BaMg₃Al (space group P2₁/m, #11) by r2SCAN meta-GGA → Ba-site Vzz 7.63 ×10²¹ V/m², asymmetry parameter of the electric field gradient at Ba 0.31, magnitude of e²qQ/h at the Ba site 43.5 MHz, Ba NQR frequency ν_NQR (highest line) 22.1 MHz, Al-site Vzz 0.86 ×10²¹ V/m², asymmetry parameter of the electric field gradient at Al 0.80
Ti₁₀Si₃Sb₃ (space group P6̄2m, #189) by r2SCAN meta-GGA → Si-site Vzz 3.25 ×10²¹ V/m², asymmetry parameter of the electric field gradient at Si 0.84, Sb-site Vzz -12.4 ×10²¹ V/m², asymmetry parameter of the electric field gradient at Sb 0.99, magnitude of e²qQ/h at the Sb site 163 MHz, Sb NQR frequency ν_NQR (highest line) 43.2 MHz